Computed values

When V substituting for Ru (site 2 of 3) in Ca2Ru3O8 (P1) (1 in 6) is calculated with HSE (remark: doubtful: it includes the strain energy of another functional's geometry), the substitution energy is -5.1 eV.